DFT results

DFT (PBEsol) predicts that inverse perovskite PbBa3O (biaxial ε∥ = -1.6%, (001) plane) has a density of 6.714 g/cm3, an avg. NN distance rNN of 2.911 angstrom, a shortest bond length from Pb to its first coordination sphere of 3.783 angstrom, a longest Pb bond length in the first coordination shell of 3.832 angstrom and a strain along the (001) plane normal of 0.942 %. DFT (PBEsol) gives Nb4TaZrN6 [No. 156] (biaxial ε∥ = +0.75%, (0001) plane) a strain along the (0001) plane normal of -0.386 %. vdW-DF-C09 predicts that beta-Si3N4 (initialized in the P63 phase) has a total energy with respect to the I-43d structure of -53.65 meV per atom. PET-OMat-S (machine-learned potential) gives TiMoSr2O6 [No. 123] a softest optical mode frequency at q = 0 (negative if unstable) of -70.23 cm⁻¹. DFT (PBEsol) predicts that BiAuSe2 [No. 156] has a formation energy per atom of 0.0 eV/atom. As measured, InP (F-43m) has a formation enthalpy of -88.7 kJ/mol (298 K). PET-MAD-S 1.6 (machine-learned potential) predicts that rock-salt InP [No. 225] has a formation energy per atom of -0.1 eV/atom. DFT-LDA predicts that InAlSb2 [No. 115] (+1.5% [001] uniaxial strain) has an E_strain of 1.001 meV per atom and a σ (uniaxial, tension positive) of 0.710 GPa. DFT (PBE) predicts that SnCSi6 [No. 160] (biaxial ε∥ = +1%, (0001) plane) has a strain along the (0001) plane normal of -0.491 %. GFN1-xTB (tight binding) gives Zr3HfS2Se6 [No. 6] (+3% [010] uniaxial strain) (remark: doubtful: it relaxed to a cell whose proportions differ from the given one's by over 8%) a V/N of 24 Å3/atom. MS2 gives MoTaSi2 [No. 166] a density of states within about 0.2 eV of the Fermi energy of 0.876 states/eV per atom and a Fermi-surface average of vF of 3.757 10⁵ m/s. DFT-LDA predicts that Na6SbBi [No. 187] (+1% [1-100] uniaxial strain) has an E_strain of 0.320 meV per atom and a σ (uniaxial, tension positive) of 0.339 GPa. DFT (PBE) gives SrKBr3 [No. 127] a V/N of 40 Å3/atom.